{"formula": "zinc hafnium fluoride ZnHfF6", "sg": "Fm-3m", "xc": "PBEsol", "enthalpy of formation [eV per atom]": -3.27}
{"formula": "CsRb4AgO2Te", "sg": "P4/mmm", "xc": "PBEsol", "enthalpy of formation [eV per atom]": -0.99}
{"formula": "MoPtNi2", "sg": "I4/mmm", "xc": "r2SCAN", "enthalpy of formation [eV per atom]": -0.11}
{"formula": "hafnium niobium carbide HfNbC2", "sg": "P-6m2", "xc": "r2SCAN", "enthalpy of formation [eV per atom]": -0.73}
{"formula": "rubidium aluminum silicide RbAlSi", "sg": "P63/mmc", "xc": "LDA", "enthalpy of formation [eV per atom]": -0.04}
{"formula": "LaIrGe2Sn", "sg": "I4mm", "xc": "PBEsol", "enthalpy of formation [eV per atom]": -0.67}
{"formula": "intermetallic CsLiAuBi", "sg": "Ama2", "xc": "PBEsol", "enthalpy of formation [eV per atom]": -0.36}
{"formula": "Sb3GaP4", "sg": "P3m1", "xc": "MACE-MPA-0 (machine-learned potential)", "enthalpy of formation [eV per atom]": 0.05}
{"formula": "thallium rubidium selenide TlRbSe", "sg": "F-43m", "xc": "BEEF-vdW", "enthalpy of formation [eV per atom]": -0.73}
{"formula": "HfNbN2", "sg": "Pmmn", "xc": "r2SCAN", "enthalpy of formation [eV per atom]": -1.52}
{"formula": "intermetallic Ta2RuCu", "sg": "Cmmm", "xc": "GAM", "enthalpy of formation [eV per atom]": 0.00}
{"formula": "calcium gallium phosphide CaGaP", "sg": "P4/nmm", "xc": "r2SCAN+rVV10", "enthalpy of formation [eV per atom]": -0.83}